Density: calculated and measured

TlVO3 (Pbcm). Calculations give 5.87 g/cm³ with HSE06+D3, 6.177 g/cm³ with DFT-PBEsol, 6.05 g/cm³ with DFT (r2SCAN), 5.59 g/cm³ with DFT-PBE and 5.73 g/cm³ with hybrid DFT (HSE06). Experiment gives 6.09 g/cm³ (290 K).

HgI (I4/mmm). Calculations give 6.665 g/cm³ with rVV10, 7.296 g/cm³ with HSE06+D3 and 7.5 g/cm³ with r²SCAN+D4. In the lab it is 7.7 g/cm³ (tetragonal), 7.75 g/cm³ (moschelite, X-ray density from cell), 7.64 g/cm³ and 7.78 g/cm³ (tetragonal).

BaHBr (P4/nmm). Calculations give 4.85 g/cm³ with r²SCAN+rVV10, 4.73 g/cm³ with DFT (r2SCAN) and 4.68 g/cm³ with DFT-PBE. Measurements give 4.69 g/cm³ (PbFCl type) and 4.73 g/cm³ (PbClF type, 298 K).

PbBi4Te7 (P-3m1). Calculations give 7.74 g/cm³ with optB86b-vdW, 7.69 g/cm³ with r²SCAN+rVV10, 7.957 g/cm³ with PBE+D3(BJ) and 7.732 g/cm³ with rev-vdW-DF2. Experiment gives 7.94 g/cm³ (kochkarite, measured specific gravity, natural mineral) and 7.89 g/cm³ (kochkarite, calculated from X-ray cell).